DFT results

1. AuSrSbTe$_3$ (P2$_1$/m), Si on the Sb site, 1/4 substitution: HSE calculated widest gap near the Fermi level 0.939 eV, calculated gap between filled and empty levels 0.000 eV
2. Fe3Ni4Al (C2/m), Cu substituting for Al, 1 in 4: PET-OMat-S (machine-learned potential) substitution energy 1.2 eV
3. Hf$_3$Se$_2$, neutral Se vacancy in a sheet, 20-atom supercell, Hf-rich conditions: HSE (remark: doubtful: it includes the strain energy of another functional's geometry) formation energy 1.2 eV
4. In2Ga3AsSb4 (R3m): PET-MAD-S 1.6 (machine-learned potential) lowest optical phonon at the zone centre (negative if imaginary) 30.97 cm⁻¹